With rev-vdW-DF2, we obtain for the reaction H2* + F* → HF* + H* on Ir(211) (remark: this method missed its lab check; the program warned about an electronic state; the path may rise further; only an estimate, as no saddle converged) an activation barrier from reactants adsorbed at infinite separation of 0.10 eV.

With B2GP-PLYP-D3(BJ)//ωB97X-D3(BJ), we obtain for the gas-phase dissociative ionization e⁻ + Ru(allyl)Cl(CO) → Ru(allyl)(CO)⁺ + Cl + 2 e⁻ (remark: not checked against measurements) a minimum energy thermochemically required for the reaction at 0 K of 11.08 eV.

With r2SCAN-D4//PBE0-D3(BJ), we obtain for the gas-phase reaction MoHCp(CO)3 → MoCp(CO)3 + H (remark: not checked against measurements) a molar reaction enthalpy at 298 K of 275.7 kJ/mol.

Calculations on the etch reaction AlF3(s) + 3 H2(g) → AlH3(g) + 3 HF(g) of bulk AlF3 [R-3c] with ωB97M-V//r2SCAN+rVV10 (remark: only r2SCAN+rVV10 has a lab check's verdict) yield a ΔE<sub>rxn</sub> per atom removed (overall reaction) of 8.31 eV.